compound, symmetry, system, method, remark, result
m-hafnia, -, "defect pair of scandium substituting for hafnium and zirconium substituting for hafnium, charge +1, spin 1, about C1 symmetry, nucleus: O with 3 Hf at 2.04 to 2.20 Å, 4.03 Å from the atom with the most spin", PBEsol on HSE06 geometries, -, "isotropic ¹⁷O HFCC -5.37 MHz; axial component of the ¹⁷O hyperfine tensor, (A∥ − A_iso)/2 -9.33 MHz; ¹⁷O quadrupolar coupling constant C_Q -2.07 MHz; spin-up minus spin-down electron count in the atom's Voronoi cell 0.125 electrons"
MgO (magnesia), -, "defect pair of boron substituting for magnesium and nitrogen substituting for oxygen, charge +1, spin 1/2, about Cs symmetry, nucleus: O with 6 Mg at 2.08 to 2.18 Å, 2.93 Å from the atom with the most spin, mean of 2 alike", PBEsol on HSE06 geometries, this charge is never the stable one, "isotropic ¹⁷O HFCC -4.27 MHz; axial component of the ¹⁷O hyperfine tensor, (A∥ − A_iso)/2 -9.56 MHz; ¹⁷O quadrupolar coupling constant C_Q -0.97 MHz; spin-up minus spin-down electron count in the atom's Voronoi cell 0.059 electrons"
baddeleyite (zirconium dioxide), -, "defect pair of scandium substituting for zirconium and a hydrogen interstitial, charge +1, spin 1/2, about C1 symmetry, nucleus: O with 2 Zr at 2.18 to 2.21 Å and 1 Sc at 2.27 Å, with the most spin", HSE06, "a lower, rearranged state exists", "isotropic ¹⁷O HFCC -44.4 MHz; axial component of the ¹⁷O hyperfine tensor, (A∥ − A_iso)/2 -121 MHz; ¹⁷O quadrupolar coupling constant C_Q -14.5 MHz; EFG asymmetry (V_xx − V_yy)/V_zz 0.19; spin-up minus spin-down electron count in the atom's Voronoi cell 0.824 electrons; PAW-sphere s spin population of the atom 0.012 electrons"
alpha-Al2O3, R-3c, "Hf on Al's site next to interstitial H, charge +1, spin 1/2, about C1 symmetry, nucleus: O with 1 H at 1.78 Å and 4 Al at 1.89 to 2.01 Å, 1.78 Å from the atom with the most spin", DD-PBE0 on HSE06 geometries, this charge is never the stable one, "isotropic ¹⁷O HFCC -59.9 MHz; axial component of the ¹⁷O hyperfine tensor, (A∥ − A_iso)/2 -18.8 MHz; ¹⁷O quadrupolar coupling constant C_Q 1.63 MHz; spin-up minus spin-down electron count in the atom's Voronoi cell 0.106 electrons"